Within r2SCAN+rVV10, BeTe2Zn (Pmc2_1) (at 600 K) is found to have a third- to second-order force ratio F3/F2 in percent at classical thermal displacements of 27, a percent 4-phonon contribution to τ⁻¹ of heat-carrying phonons of 18 and a 100 × κC/(κP + κC) of 1.
ordered Mg0.75Zn0.25O (R-3m) (at 600 K) was studied in r2SCAN, where its third- to second-order force ratio F3/F2 in percent at classical thermal displacements equals 20, its percent 4-phonon contribution to τ⁻¹ of heat-carrying phonons equals 18 and its 100 × κC/(κP + κC) equals 13.
Ca6GaN5 (P63/mcm) (at 600 K) was studied in r2SCAN, where its third- to second-order force ratio F3/F2 in percent at classical thermal displacements equals 24, its percent 4-phonon contribution to τ⁻¹ of heat-carrying phonons equals 26 and its 100 × κC/(κP + κC) equals 34.
BrHN2Sr4 (R-3m) (at 300 K) was studied in r2SCAN, where its third- to second-order force ratio F3/F2 in percent at classical thermal displacements equals 17, its percent 4-phonon contribution to τ⁻¹ of heat-carrying phonons equals 9 and its 100 × κC/(κP + κC) equals 4.
FeSbO4 (Cmmm) (at 600 K) was studied in r2SCAN+U, where its third- to second-order force ratio F3/F2 in percent at classical thermal displacements equals 19, its percent 4-phonon contribution to τ⁻¹ of heat-carrying phonons equals 8 and its 100 × κC/(κP + κC) equals 3.
Within r2SCAN, Ba3MgSb2O9 (P63/mmc) (at 300 K) is found to have a third- to second-order force ratio F3/F2 in percent at classical thermal displacements of 15, a percent 4-phonon contribution to τ⁻¹ of heat-carrying phonons of 12 and a 100 × κC/(κP + κC) of 12.
Within r2SCAN+U, Ba3MnO6Sb2 (P-3m1) (at 300 K) is found to have a third- to second-order force ratio F3/F2 in percent at classical thermal displacements of 24, a percent 4-phonon contribution to τ⁻¹ of heat-carrying phonons of 8 and a 100 × κC/(κP + κC) of 11.
In2S4Te (I4/m) (at 300 K) was studied in r2SCAN+rVV10, where its third- to second-order force ratio F3/F2 in percent at classical thermal displacements equals 18, its percent 4-phonon contribution to τ⁻¹ of heat-carrying phonons equals 10 and its 100 × κC/(κP + κC) equals 3.
CoTa2O6 (cobalt tantalate) (P4_2/mnm) (at 300 K) was studied in r2SCAN+U, where its third- to second-order force ratio F3/F2 in percent at classical thermal displacements equals 14, its percent 4-phonon contribution to τ⁻¹ of heat-carrying phonons equals 14 and its 100 × κC/(κP + κC) equals 10.
Within r2SCAN+rVV10, ordered CrSe0.5S1.5 (P3m1) (at 300 K) is found to have a third- to second-order force ratio F3/F2 in percent at classical thermal displacements of 14, a percent 4-phonon contribution to τ⁻¹ of heat-carrying phonons of 3 and a 100 × κC/(κP + κC) of 0.00.
3R-MoSe2 (R3m) (at 600 K) was studied in r2SCAN+rVV10, where its third- to second-order force ratio F3/F2 in percent at classical thermal displacements equals 17, its percent 4-phonon contribution to τ⁻¹ of heat-carrying phonons equals 4 and its 100 × κC/(κP + κC) equals 0.00.
Within r2SCAN, Sr2CuO3 (Immm) (at 600 K) is found to have a third- to second-order force ratio F3/F2 in percent at classical thermal displacements of 24, a percent 4-phonon contribution to τ⁻¹ of heat-carrying phonons of 9 and a 100 × κC/(κP + κC) of 8.
AlCe3S7Zn (P6_3) (at 300 K) was studied in r2SCAN, where its third- to second-order force ratio F3/F2 in percent at classical thermal displacements equals 18, its percent 4-phonon contribution to τ⁻¹ of heat-carrying phonons equals 7 and its 100 × κC/(κP + κC) equals 12.
Within r2SCAN, Cu2MgGeSe4 (I-42m) (at 300 K) is found to have a third- to second-order force ratio F3/F2 in percent at classical thermal displacements of 22, a percent 4-phonon contribution to τ⁻¹ of heat-carrying phonons of 16 and a 100 × κC/(κP + κC) of 2.
Within r2SCAN, Ga2O9Y4 (P2_1/c) (at 600 K) is found to have a third- to second-order force ratio F3/F2 in percent at classical thermal displacements of 21, a percent 4-phonon contribution to τ⁻¹ of heat-carrying phonons of 21 and a 100 × κC/(κP + κC) of 48.
Within r2SCAN, Te4V5 (C2/m) (at 300 K) is found to have a third- to second-order force ratio F3/F2 in percent at classical thermal displacements of 16, a percent 4-phonon contribution to τ⁻¹ of heat-carrying phonons of 3 and a 100 × κC/(κP + κC) of 1.
Within r2SCAN+rVV10, Ba6S5Se (C2/m) (at 600 K) is found to have a third- to second-order force ratio F3/F2 in percent at classical thermal displacements of 28 and a percent 4-phonon contribution to τ⁻¹ of heat-carrying phonons of 14.
Within r2SCAN+U, InCrTeO6 (P-31c) (at 300 K) is found to have a third- to second-order force ratio F3/F2 in percent at classical thermal displacements of 13, a percent 4-phonon contribution to τ⁻¹ of heat-carrying phonons of 3 and a 100 × κC/(κP + κC) of 2.
β-strontium orthosilicate (P2_1/c) (at 600 K) was studied in r2SCAN, where its third- to second-order force ratio F3/F2 in percent at classical thermal displacements equals 21, its percent 4-phonon contribution to τ⁻¹ of heat-carrying phonons equals 20 and its 100 × κC/(κP + κC) equals 46.
MgO3Pt (R3c) (at 600 K) was studied in r2SCAN, where its third- to second-order force ratio F3/F2 in percent at classical thermal displacements equals 19, its percent 4-phonon contribution to τ⁻¹ of heat-carrying phonons equals 6 and its 100 × κC/(κP + κC) equals 2.
CoNa4O6Te (P2/c) (at 300 K) was studied in r2SCAN+U, where its third- to second-order force ratio F3/F2 in percent at classical thermal displacements equals 17, its percent 4-phonon contribution to τ⁻¹ of heat-carrying phonons equals 11 and its 100 × κC/(κP + κC) equals 12.
Within r2SCAN, Sr-åkermanite (strontium magnesium disilicate) (P-42_1m) (at 600 K) is found to have a third- to second-order force ratio F3/F2 in percent at classical thermal displacements of 20, a percent 4-phonon contribution to τ⁻¹ of heat-carrying phonons of 18 and a 100 × κC/(κP + κC) of 38.
Within r2SCAN+rVV10, Rb6MgS4 (P63mc) (at 300 K) is found to have a third- to second-order force ratio F3/F2 in percent at classical thermal displacements of 25, a percent 4-phonon contribution to τ⁻¹ of heat-carrying phonons of 9 and a 100 × κC/(κP + κC) of 13.
NdPS (Pnma) (at 600 K) was studied in r2SCAN, where its third- to second-order force ratio F3/F2 in percent at classical thermal displacements equals 23, its percent 4-phonon contribution to τ⁻¹ of heat-carrying phonons equals 8 and its 100 × κC/(κP + κC) equals 7.